| Crystal | Space group | Method | Remark | E_f [eV/atom] | lab value |
|---|---|---|---|---|---|
| monoclinic Fe6PtNi2 | C2/m | AM05 | doubtful: it includes the strain energy of another functional's geometry | -0.01 | - |
| monoclinic Al2B6P2Sb5As | Cm | optPBE-vdW | doubtful: it includes the strain energy of another functional's geometry | 0.30 | - |
| orthorhombic Rh4Cu3Ag2 | Imm2 | DFT (PBEsol) | - | 0.19 | - |
| tetragonal CdO (cadmium oxide) | I4/m | r2SCAN meta-GGA | - | -1.08 | CdO (monteponite, Fm-3m): formation enthalpy -258.2 kJ/mol |
| orthorhombic In4GaAs4Sb | Imm2 | SevenNet-l3i5 (machine-learned potential) | - | -0.22 | - |
| trigonal InGaAl6N8 | P3m1 | r2SCAN meta-GGA | - | -1.31 | - |
| orthorhombic Hf2ZrN2O3 | Amm2 | r2SCAN meta-GGA | - | -3.04 | - |
| orthorhombic Hf3NiGe2 | Pnma | DFT (PBEsol) | - | -0.71 | - |
| Ti8In2C3N3 | P-3m1 | DFT (PBEsol) | - | -1.22 | - |
| hexagonal Ti4C2SSe | P-6m2 | r2SCAN meta-GGA | - | -1.36 | - |
| monoclinic Be2HgZnSe4 | Cm | WC | doubtful: it includes the strain energy of another functional's geometry | -0.55 | - |
| Ba2CaIn2Sb4 | C2/m | N12 | doubtful: it includes the strain energy of another functional's geometry | -0.62 | - |